DFT results

* chalcopyrite-type zinc silicon phosphide: DFT-r2SCAN clamped-ion permittivity ε∞ computed with the r2SCAN functional 9.45 [experiment: electronic permittivity = 9.6 (in the basal plane)]